Calculated properties

We ran LAK on r2SCAN geometries on anatase TiO2 (I41/amd) with Cl on 1.56% of the O sites (9.1×10²⁰ cm⁻³) (periodic array of neutral dopants, at the undoped r2SCAN lattice, site symmetry m, no spin-orbit coupling) (remark: not checked against measurements; another form is close in energy, and other methods may prefer it) and found that its shift on doping of the lowest level into which the valence band edge splits is -0.098 eV, its spectral weight of the lowest level into which the valence band edge splits is 22 %, its shift on doping of the second-lowest level into which the valence band edge splits is -0.026 eV and its spectral weight of the second-lowest level into which the valence band edge splits is 65 %. We ran HSE06 on r2SCAN geometries on Mg-doped 3C-SiC (F-43m) with 6.25% of the Si sites substituted (3.0×10²¹ cm⁻³) (periodic array of neutral dopants, at the undoped r2SCAN lattice, no spin-orbit coupling) (remark: not checked against measurements; its carriers are neither clearly free nor bound; the valence band edge is ill-defined) and found that its shift on doping of the lowest level into which the valence band edge splits (minority spin) is -0.361 eV, its spectral weight of the lowest level into which the valence band edge splits (minority spin) is 56 %, its shift on doping of the second-lowest level into which the valence band edge splits (minority spin) is 1.103 eV and its spectral weight of the second-lowest level into which the valence band edge splits (minority spin) is 40 %.